Task: estimate the r2SCAN+rVV10 result for hexagonal MoTe2(0001) deposited on cubic CaTe(100).
Answer: interface separation energy 0.305 J/m², shortest interatomic distance across the interface 3.95 angstrom and dipole-induced potential shift at the interface 0.104 eV

Task: estimate the r2SCAN+rVV10 result for cubic BaZrO3(100) deposited on cubic KHgF3(100).
Answer: interface separation energy 1.73 J/m², shortest interatomic distance across the interface 2.05 angstrom and dipole-induced potential shift at the interface -0.255 eV

Q: What does r2SCAN+rVV10 give for A15 Nb3Te(100) deposited on tetragonal AgAlS2(101) (remark: this method failed a lab check: work of separation)?
A: The interface separation energy is 2.11 J/m².

Measurements on Fe on CaO find a work of adhesion of 0.806 J/m² (liquid metal, in Ar, sessile drop contact angle).
Task: estimate the r2SCAN+rVV10 result for the CaO(001)/Fe(110) interface (remark: this method failed a lab check: a work of adhesion's change between two substrates).
Answer: work of interfacial separation per unit area 1.00 J/m², work of adhesion Wad (at most 2γ_metal) 0.997 J/m² and Young's contact angle 130 °

Q: What does r2SCAN+rVV10 give for P63/mmc Zr(10-10) on Pbca HfO2(010), fit 2 (remark: this method failed a lab check: work of separation)?
A: The interface separation energy is 2.93 J/m².

Q: What does r2SCAN+rVV10 give for fcc Pt(100) deposited on B27-TiB(001)?
A: The interface separation energy is 5.92 J/m², the shortest interatomic distance across the interface is 2.13 angstrom and the work function of Pt minus that of TiB is 2.26 eV.

Task: estimate the r2SCAN+rVV10 result for cubic V3Si(100) deposited on hexagonal Ru(0001), lattice match 2.
Answer: interface separation energy 5.30 J/m², shortest interatomic distance across the interface 2.44 angstrom and work function of V3Si minus that of Ru -0.842 eV

Task: estimate the r2SCAN+rVV10 result for fcc Ag(100) deposited on cubic FeSi(110), lattice match 3 (remark: this method failed a lab check: work of separation).
Answer: interface separation energy 2.30 J/m²

Q: What does r2SCAN+rVV10 give for cubic ZnSe(110) deposited on orthorhombic La2TiO5(001)?
A: The interface separation energy is 1.13 J/m², the shortest interatomic distance across the interface is 1.92 angstrom and the dipole-induced potential shift at the interface is 1.89 eV.

Q: What does r2SCAN+rVV10 give for I-4 BAsO4(100) on F-43m CdTe(110)?
A: The interface separation energy is 0.379 J/m², the shortest interatomic distance across the interface is 2.40 angstrom and the dipole-induced potential shift at the interface is -0.310 eV.

Task: estimate the r2SCAN+rVV10 result for bcc Mo(100) deposited on L12 CuAu3(100).
Answer: interface separation energy 3.74 J/m², shortest interatomic distance across the interface 2.58 angstrom and work function of Mo minus that of CuAu3 -0.946 eV

Q: What does r2SCAN+rVV10 give for tetragonal PtS(101) deposited on vacancy-ordered double perovskite Cs2ZrCl6(110)?
A: The interface separation energy is 0.275 J/m², the shortest interatomic distance across the interface is 2.63 angstrom and the dipole-induced potential shift at the interface is 0.687 eV.

Q: What does r2SCAN+rVV10 give for fcc Al(110) deposited on γ′-Cu3Al(021), lattice match 4?
A: The interface separation energy is 2.33 J/m², the shortest interatomic distance across the interface is 2.34 angstrom and the work function of Al minus that of Cu3Al is -0.736 eV.

Q: What does r2SCAN+rVV10 give for trigonal Ti2O(0001) deposited on tetragonal ZrSiSe(001)?
A: The interface separation energy is 2.82 J/m², the shortest interatomic distance across the interface is 2.50 angstrom and the work function of Ti2O minus that of ZrSiSe is -0.264 eV.

Q: What does r2SCAN+rVV10 give for P42/ncm AuI(001) on P63/mmc MoTe2(0001)?
A: The interface separation energy is 0.249 J/m², the shortest interatomic distance across the interface is 3.89 angstrom and the dipole-induced potential shift at the interface is -0.0934 eV.

Q: What does r2SCAN+rVV10 give for fcc Pd(100) deposited on fluorite CaF2(111) (remark: this method failed a lab check: work of separation)?
A: The interface separation energy is 0.585 J/m².